DFT (r2SCAN) predicts that gallium substituting for germanium (Ga(Ge)) in GeSi6C in R3m (1 out of 4) has a lattice constant a of 3.696 Å, a lattice constant c of 36.71 Å, a mean distance from the doped site to its 4 nearest neighbours of 2.298 Å and a change in volume per atom of -0.283 %.
hybrid DFT (HSE06) gives nitrogen substituting for oxygen (N(O)) (site 1 of 3) in Y3O4Cl in Cmcm (1 out of 16) a lattice constant a of 4.026 Å, a lattice constant b of 11.68 Å, a lattice constant c of 11.62 Å, a mean distance from the doped site to its 3 nearest neighbours of 2.274 Å and a change in volume per atom of 1.042 %.
hybrid DFT (HSE06) gives bromine substituting for oxygen (Br(O)) in hexagonal perovskite barium nickel trioxide (with 5.56% bromine) a lattice constant a of 5.771 Å, a lattice constant c of 4.877 Å, a mean distance from the doped site to its 2 nearest neighbours of 2.449 Å and a change in volume per atom of 5.598 %.
DFT (r2SCAN) predicts that gallium substituting for antimony (Ga(Sb)) in Pd6Ge2Sb in P31m (1 out of 6) has a lattice constant a of 6.975 Å, a lattice constant c of 3.366 Å, a mean distance from the doped site to its 9 nearest neighbours of 2.598 Å and a change in volume per atom of -0.855 %.
DFT (r2SCAN) gives Li substituting for Cu in CuAlTe2 in I-42d (1 in 8) a lattice constant a of 6.070 Å, a lattice constant c of 12.01 Å, a mean distance from the doped site to its 4 nearest neighbours of 2.677 Å and a change in volume per atom of 0.919 %.
DFT (PBEsol) predicts that CrIrCo2 in Cmcm has a lattice constant a of 5.100 Å, a lattice constant b of 8.775 Å, a lattice constant c of 4.016 Å, a density of 13.38 g/cm³, a mean distance to the nearest neighbour of 2.461 Å and a shortest distance between two atoms of 2.442 Å.
DFT (PBEsol) predicts that scandium substituting for niobium (Sc(Nb)) (4-fold site) in pentaniobium trisilicide in Fmmm (1 out of 20) has a lattice constant a of 9.274 Å, a lattice constant b of 9.276 Å, a lattice constant c of 11.82 Å, a mean distance from the doped site to its 4 nearest neighbours of 2.573 Å and a change in volume per atom of 0.411 %.
DFT (r2SCAN) gives Cu substituting for Cd in CdInPS in R3m (1 in 7) a lattice constant a of 4.132 Å, a lattice constant c of 20.27 Å, a mean distance from the doped site to its 4 nearest neighbours of 2.337 Å and a change in volume per atom of -2.557 %.
DFT (r2SCAN) predicts that tin substituting for indium (Sn(In)) in InGaBAs3 in Imm2 (1 out of 5) has a lattice constant a of 3.858 Å, a lattice constant b of 3.900 Å, a lattice constant c of 17.03 Å, a mean distance from the doped site to its 4 nearest neighbours of 2.593 Å and a change in volume per atom of 0.782 %.
DFT (r2SCAN) gives Nb2GaC in R-3m a lattice constant a of 3.149 Å and a lattice constant c of 20.41 Å.
DFT (r2SCAN) predicts that Cu3GeO4 in Pmn21 has a lattice constant a of 6.421 Å, a lattice constant b of 5.474 Å, a lattice constant c of 5.241 Å, a density of 5.900 g/cm³, a mean distance to the nearest neighbour of 1.829 Å and a shortest distance between two atoms of 1.750 Å.
DFT (r2SCAN) predicts that YSc4InN6 in P-3m1 has a lattice constant a of 3.255 Å and a lattice constant c of 15.85 Å.
hybrid DFT (HSE06) predicts that cesium substituting for rubidium (Cs(Rb)) in RbH3O2 in Cmc21 (1 out of 6) has a lattice constant a of 4.235 Å, a lattice constant b of 11.34 Å, a lattice constant c of 6.091 Å, a mean distance from the doped site to its 22 nearest neighbours of 3.232 Å and a change in volume per atom of 2.396 %.
DFT (r2SCAN) predicts that tellurium substituting for phosphorus (Te(P)) (site 2 of 3) in ordered AlP0.6As0.2Sb0.2 in R3m (1 out of 12) has a lattice constant a of 4.024 Å, a lattice constant c of 49.12 Å, a mean distance from the doped site to its 4 nearest neighbours of 2.687 Å and a change in volume per atom of 1.411 %.
DFT (r2SCAN) gives palladium substituting for indium (Pd(In)) in Ba2InReO6 in Fm-3m (1 out of 4) a lattice constant a of 8.280 Å, a mean distance from the doped site to its 6 nearest neighbours of 2.352 Å and a change in volume per atom of 1.268 %.
DFT (r2SCAN) gives hafnium substituting for tin (Hf(Sn)) in chalcopyrite zinc tin diarsenide (1 out of 8) a lattice constant a of 5.869 Å, a lattice constant c of 11.74 Å, a mean distance from the doped site to its 4 nearest neighbours of 2.588 Å and a change in volume per atom of -0.052 %.
DFT (PBEsol) gives Fe substituting for Ru (site 2 of 2) in Ru2Si in Pnma (1 in 16) a lattice constant a of 5.243 Å, a lattice constant b of 3.967 Å, a lattice constant c of 7.358 Å, a mean distance from the doped site to its 13 nearest neighbours of 2.649 Å and a change in volume per atom of -0.824 %.
DFT (r2SCAN) gives La2YScO6 in R3 a lattice constant a of 5.937 Å and a lattice constant c of 14.89 Å.
DFT (r2SCAN) gives aluminum substituting for molybdenum (Al(Mo)) in NbMoSi2C4 in P3m1 (1 out of 4) a lattice constant a of 3.178 Å, a lattice constant c of 10.93 Å, a mean distance from the doped site to its 4 nearest neighbours of 2.013 Å and a change in volume per atom of -0.256 %.
hybrid DFT (HSE06) gives C substituting for Ge in thortveitite-type Sc2Ge2O7 in C2/m (1 in 6) a lattice constant a of 6.480 Å, a lattice constant b of 8.627 Å, a lattice constant c of 4.797 Å, a mean distance from the doped site to its 4 nearest neighbours of 1.410 Å and a change in volume per atom of -4.412 %.
DFT (r2SCAN) predicts that Ti2BN in Cmcm has a lattice constant a of 3.136 Å, a lattice constant b of 17.11 Å and a lattice constant c of 3.010 Å.
DFT (r2SCAN) gives platinum substituting for molybdenum (Pt(Mo)) in TiMoSi in Pnma (1 out of 8) a lattice constant a of 6.766 Å, a lattice constant b of 3.342 Å, a lattice constant c of 8.019 Å, a mean distance from the doped site to its 10 nearest neighbours of 2.732 Å and a change in volume per atom of -0.114 %.
DFT (r2SCAN) gives an ultrathin sheet of hafnium(IV) sulfide a lattice constant a of 3.649 Å and a height between the outermost atoms of 2.864 Å.
DFT (r2SCAN) gives Au substituting for Rh in NbRhAs2 in Pnma (1 in 8) a lattice constant a of 5.750 Å, a lattice constant b of 3.558 Å, a lattice constant c of 12.88 Å, a mean distance from the doped site to its 5 nearest neighbours of 2.624 Å and a change in volume per atom of 0.954 %.
DFT (PBEsol) gives yttrium substituting for uranium (Y(U)) in UCu2Ge2 in I4/mmm (1 out of 5) a lattice constant a of 3.985 Å, a lattice constant c of 10.23 Å, a mean distance from the doped site to its 16 nearest neighbours of 3.154 Å and a change in volume per atom of 0.174 %.
DFT (PBEsol) predicts that Y2AuIn8 in Cmmm has a lattice constant a of 6.630 Å, a lattice constant b of 6.642 Å and a lattice constant c of 11.87 Å.
DFT (r2SCAN) gives gold substituting for silver (Au(Ag)) (site 2 of 3) in Co5Ag3 in P3m1 (with 8.33% gold) a lattice constant a of 2.658 Å, a lattice constant c of 17.56 Å, a mean distance from the doped site to its 12 nearest neighbours of 2.777 Å and a change in volume per atom of 0.322 %.
DFT (r2SCAN) gives In5Se6 in C2/m a lattice constant a of 6.992 Å, a lattice constant b of 12.07 Å and a lattice constant c of 7.130 Å.
r2SCAN+rVV10 gives lead substituting for indium (Pb(In)) in Ge2BiInTe5 in P3m1 (1 out of 4) a lattice constant a of 4.243 Å, a lattice constant c of 17.60 Å, a mean distance from the doped site to its 6 nearest neighbours of 3.113 Å and a change in volume per atom of 0.938 %.
DFT (r2SCAN) predicts that Ir substituting for Ni in ZrNi2Si2 in I4/mmm (1 in 10) has a lattice constant a of 3.765 Å, a lattice constant c of 9.715 Å, a mean distance from the doped site to its 4 nearest neighbours of 2.345 Å and a change in volume per atom of 1.550 %.
DFT (r2SCAN) predicts that ScWO4 in Cmmm has a lattice constant a of 6.654 Å, a lattice constant b of 6.939 Å, a lattice constant c of 3.009 Å, a density of 6.998 g/cm³, a mean distance to the nearest neighbour of 1.971 Å and a shortest distance between two atoms of 1.901 Å.
r2SCAN+D3(BJ) gives InSb4Te7 in P-3m1 a lattice constant a of 4.287 Å and a lattice constant c of 24.07 Å.